| Compound | Symmetry | System | Theory | Remark | Result |
|---|---|---|---|---|---|
| the second transition state in the aqueous cleavage of the Sn-O bond of Sn(OH)3-OGa(OH)2(H2O) (a cluster model of an oxide of In, Ga, Zn or Sn, such as IGZO or ITO) by HCl | - | 3 further explicit waters, etchant at 1 mol/L, its parts already together, a path on which the metal first binds the new group; at this point: 2 H transfers | ωB97M-V/SMD//B3LYP-D4 | - | Sn-O Wiberg bond order (bond to the leaving group) 0.48; intrinsic atomic orbital charge on the central Sn 1.84 e; intrinsic atomic orbital charge on the leaving O -0.91 e |
| gas-phase reaction HF + Si(OCH3)(OSiH3)3 → Si(OH)(OSiH3)3 + CH3F | - | second reactant: a molecular model of a methoxy group; surface modeled: silica | transition-state theory with Eckart tunneling on r2SCAN-D4//ωB97X-D3(BJ) | not checked against measurements | log10 of the rate constant in cm³ molecule⁻¹ s⁻¹ (100 °C, high-pressure limit) -45.6; log10 of the rate constant in cm³ molecule⁻¹ s⁻¹ (200 °C, high-pressure limit) -38.8; log10 of the rate constant in cm³ molecule⁻¹ s⁻¹ (300 °C, high-pressure limit) -34.4; log10 of the rate constant in cm³ molecule⁻¹ s⁻¹ (400 °C, high-pressure limit) -31.2 |
| InGaZnO4 in the amorphous state | - | O atom (bonded to 3 In and 1 Zn at 2.06 to 2.20 Å), defect-free, quenched sample 3 | HSE06 on r2SCAN geometries | such values missed their lab check; a learned potential made the glass | quadrupole coupling C_Q of ¹⁷O 2.12 MHz |
| orthorhombic Sc3RuC4 | Immm | r2SCAN structure, axes a < b < c | LAK | the lattice has imaginary phonons at 295 K in one or more functionals | ballistic conductance per area (across the (111) plane) 0.369 ×10¹⁵ S/m² |
| gas-phase dissociative electron attachment e⁻ + CoCp(CO)(PH3) → Co(CO)(PH3) + Cp⁻ | - | - | ωB97M-V//ωB97X-D3(BJ) | not checked against measurements | thermochemical threshold energy at 0 K 1.45 eV |
| fluorinated wz-ZnO(10-10) (11.9 F/nm²) with adsorbed Cl2 | - | coverage 0.75 per nm², intact | r2SCAN+rVV10 | not checked against measurements; the surface is metastable, as it has a lower form | adsorption energy (negative if bound) -0.45 eV |
| R3m-structured InGaZnO4 with 7.7×10²⁰ Ti atoms per cubic centimeter in place of 6.25% of its Ga atoms | - | crystal with Ga and Zn in separate layers, periodic array of neutral dopants, at the undoped r2SCAN lattice, no spin-orbit coupling | TASK on r2SCAN geometries | the same calculation in HSE06 missed its lab check; the band is ill-defined, so it's taken as rigid; dopant states pin the Fermi level, so the carrier count is an estimate | Fermi level above the valence band edge 3.579 eV; rise of the absorption edge 0.912 eV |
| alpha-Al2O3 | R-3c | As on O's site, charge 0, spin 1/2, about C2 symmetry, nucleus: As with 4 Al at 2.15 to 2.28 Å, part of the defect and with the most spin | DD-PBE0 on HSE06 geometries | - | quadrupole coupling eQVzz/h of ⁷⁵As 357 MHz; net spin on the atom (in its Voronoi cell) 0.603 electrons |
| wurtzite GaN | - | Si_N center, in the growth that favours it most, with chemical potentials relative to the elements of -1.24 eV for Si and -1.3 eV for N | r2SCAN with HSE06 band edges | not checked against measurements | formation energy with Fermi level at valence band top (charge +2) 4.03 eV; formation energy with Fermi level at valence band top (charge +1) 4.76 eV; formation energy with Fermi level at valence band top (charge 0) 6.03 eV; formation energy with Fermi level at valence band top (charge -1) 7.86 eV; formation energy with Fermi level in mid gap 6.03 eV |
| In-Ga-Zn oxide (amorphous, 5:1:6 metal atomic ratio) | - | In atom (bonded to 6 O; to 5 O without the defect; 3.94 Å from the defect) at interstitial H (charge -1; as H on metal; nearest metals Zn at 1.7 Å, Zn at 1.8 Å, In at 2.6 Å, In at 2.9 Å and Ga at 3.0 Å) | DFT-r2SCAN | such values missed their lab check, which had only other elements; a learned potential made the glass; usually not the lowest form at this charge | quadrupole coupling C_Q of ¹¹⁵In 339 MHz; field-gradient asymmetry η 0.72 |
| gallium zinc oxide (amorphous, 1 Ga per 5 Zn) | - | O atom (bonded to 2 Ga and 1 Zn; 2.76 Å from the defect) at an O vacancy (charge 0; the missing O was bonded to 2 Ga and 1 Zn; nearest metals Ga at 1.4 Å, Ga at 1.6 Å, Zn at 1.7 Å, Zn at 3.3 Å and Zn at 3.4 Å) | HSE06 on r2SCAN geometries | such values missed their lab check; a learned potential made the glass | quadrupole coupling C_Q of ¹⁷O 5.36 MHz |
| Mo(110) (clean surface) | - | reaction Mo(NMe2)4 → Mo(NMe2)3* + NMe2* (Mo(NMe2)4 = tetrakis(dimethylamido)molybdenum) at a full inhibitor layer of butanethiol (bound by BuSH → C4H9S* + ½ H2; 5.9 per nm²), less one molecule per cell,, 1.54 nm² cell, gas at 10 Pa | transition-state theory on optB88-vdW//r2SCAN+rVV10 | not checked against measurements; from a constrained structure, not a true saddle; its electronic state is in doubt; the final products' energy is unknown; with estimated vibrations | log10 of the net rate per site in s⁻¹, ignoring competing reactions (150 °C) -68.6; log10 of the net rate per site in s⁻¹, ignoring competing reactions (250 °C) -56.5; log10 of the net rate per site in s⁻¹, ignoring competing reactions (350 °C) -48.3 |
| gaseous Pb(NMe2) | - | - | PBE0-D3(BJ) | - | Pb-N distance (centre to ligand) 2.125 Å; intrinsic atomic orbital charge on the central Pb 0.27 e; Bader charge on the central Pb 0.47 e |
| Si–O bond cleavage in Si(CH3)3-OSi(OH)3 (silylated oxide or low-k film cluster model) by OH⁻ in aqueous solution | - | 3 further explicit waters, etchant at 1 mol/L, associative path | r2SCAN-D4/SMD//B3LYP-D4 | this method missed its lab check; the change with temperature is unreliable | log10 of the Eyring rate per bond in s⁻¹ (80 °C, 1 mol/L of etchant) -0.2 |
| zinc at the (11-23)[1-100] symmetric tilt grain boundary in hcp ruthenium | - | one solute atom per 0.83 nm² | DFT-r2SCAN | only its sign was checked against measurements; the host has moments that may be an artifact | Rice-Wang change in the work of separation per solute atom (negative if embrittling) (solute at its most stable site on either fracture surface) -0.98 eV; change in the work of separation per area (solute at its most stable site on either fracture surface) -0.19 J/m² |
| cubic Al | Fm-3m | in compression along [111], other stresses relaxed | DFT-r2SCAN | not checked against measurements; in r2SCAN an instability sets in before the peak | ideal compressive strength (first peak of the true stress) 19.5 GPa; engineering compressive strain at the peak stress 14 %; ratio of the ideal strength to the Young's modulus 0.158 |